{"formula": "monoclinic Li4Ni3O9Ti2", "sg": "C2/m", "case": "compare: mixture", "xc": "BEEF-vdW against the same mixture relaxed again", "BEEF-vdW energy relative to the mixture of competing phases [meV/atom]": 29}
{"formula": "rhombohedral C12NSi13", "sg": "R3", "case": "compare: mixture", "xc": "BEEF-vdW against the same mixture relaxed again", "BEEF-vdW energy relative to the mixture of competing phases [meV/atom]": 45}
{"formula": "orthorhombic Ge6LiSr2", "sg": "Amm2", "case": "compare: mixture", "xc": "BEEF-vdW against the same mixture", "BEEF-vdW energy relative to the mixture of competing phases [meV/atom]": 137}